First-principles data

optB88-vdW//r2SCAN+rVV10 gives the reaction GaCl3 → GaCl2* + Cl* at a full inhibitor layer of aniline (bound by aniline + OH* → C6H6N* + H2O; 4.2 per nm²) on amorphous HfO2 with 6.7 OH per nm² (1.19 nm² cell) (remark: not checked against measurements; one patch of a glass that a learned potential made) a ΔE_rxn (separated reactants → adsorbed products) of -0.22 eV.